Calculated properties

An O atom (bonded to 2 Ga and 1 Zn; 3.30 Å from the defect) at an O vacancy (charge +2; the missing O was bonded to 1 Ga and 2 Zn; nearest metals Ga at 2.0 Å, Ga at 3.0 Å, Zn at 3.0 Å, Zn at 3.0 Å and Ga at 3.1 Å) in a-InGaZnO4 obtained at a quenching rate of 270 K ps⁻¹ was studied in LAK on r²SCAN geometries (remark: such values missed their lab check; a learned potential made the glass; includes a lasting rearrangement of the glass), where its ¹⁷O quadrupole coupling C_Q (eQV_zz/h) equals 3.72 MHz.